When the reaction Ti-O + HCl → Ti-Cl + H-O of one molecule with one Ti-O bond in amorphous SrTiO3 network (at one 1.83 Å bond picked as typical, with the attacked Ti bonded to 5 O, and the leaving O to 2 Ti and 2 Sr at angles of 90°, 94° and 129° to the bond, in the product) is calculated with r²SCAN+rVV10 (remark: a learned potential made the glass; other bonds change too; the molecule falls apart with no barrier; the attacked bond doesn't fully break), the Bader effective charge of the Ti being attacked is 2.22 e, the AIM charge on the departing oxygen atom is -1.39 e, the partial charge (Bader) on the molecule's Cl is -0.75 e and the QTAIM charge of the transferred H atom is 0.63 e.